Calculated properties

DFT-PBEsol predicts that the point defect W<sub>Mo</sub> (14-fold site) in Nb-Mo-Fe compound Nb<sub>4</sub>Mo<sub>3</sub>Fe (space group Pmmm, #47) (1 in 12) has a lattice constant a of 3.167 Å, a lattice constant b of 4.467 Å, a lattice constant c of 8.901 Å, a mean distance from the doped site to its 14 nearest neighbours of 2.918 Å and a change in volume per atom of 0.109 %.

DFT-r2SCAN predicts that the point defect Sb<sub>Nb</sub> in Ag<sub>3</sub>NbS<sub>2</sub>Se<sub>2</sub> (space group Cmm2, #35) (1 in 4) has a lattice constant a of 8.551 Å, a lattice constant b of 9.006 Å, a lattice constant c of 6.207 Å, a mean distance from the doped site to its 4 nearest neighbours of 2.425 Å and a change in volume per atom of 4.594 %.